DFT results

At the r2SCAN+rVV10 with PBEsol's Born charges and ε∞ level, a perovskite-type SrTiO$_{3}$/SrHfO$_{3}$ superlattice with (110) interfaces ((3/1) cation-plane superlattice, fully relaxed to zero stress, SG P21, pseudocubic setting a ≤ b, single-domain, 0 K, constant strain) (remark: this method missed its lab check; the cell is polar, so this may be a frozen ferroelectric's response; omits the quantum motion that keeps real SrTiO3 non-polar) shows an out-of-plane dielectric constant between fields of ±1 MV/cm of 78.0, a field-induced out-of-plane polarization at 1 MV/cm of 6.82 μC/cm² and a dielectric energy density under a field of 1 MV/cm applied normal to the layers of 3.43 J/cm³.
At the DFT (LDA) level, perovskite KTaO3 with 2 Nb for Ta in 8 formula units (one quasi-random cell, stress-free, space group P4mm, pseudocubic axes a ≤ b ≤ c, single domain at 0 K and fixed strain) (remark: the same calculation in r2SCAN+rVV10 missed its lab check; functionals disagree on how polar it is; the cell is polar, so this may be a frozen ferroelectric's response; the soft mode is very sensitive to the pseudopotentials) shows a dielectric constant along b between fields of ±1 MV/cm of 159, an induced dipole moment per unit volume along b in a 1 MV/cm field of 13.99 μC/cm² and an energy-storage density W at E = 1 MV/cm (E ∥ b) of 4.68 J/cm³.